Computed values

Q: What does r²SCAN give for an O atom (bonded to 3 In and 1 Zn at 1.94 to 2.25 Å) in amorphous form of InGaZnO4 (pristine, quenched model 3) (remark: such values missed their lab check; a learned potential made the glass)?
A: The quadrupole coupling C_Q of ¹⁷O is -1.61 MHz and the field-gradient asymmetry η is 0.85.

Q: What does DFT-LDA give for scandium-doped wurtzite GaN (16.7% of cation sites) ((0001) thin film, in-plane biaxial strain -2%, one Ga40Sc8N48 quasirandom supercell, homogeneous ferroelectric switching along the path through the planar h-BN-like configuration) (remark: the same calculation in r2SCAN+rVV10 missed its lab check; real films switch at far lower fields)?
A: The intrinsic coercive field from the path's steepest slope (forward) is 44.0 MV/cm and the intrinsic coercive field from the path's steepest slope (backward) is 44.9 MV/cm.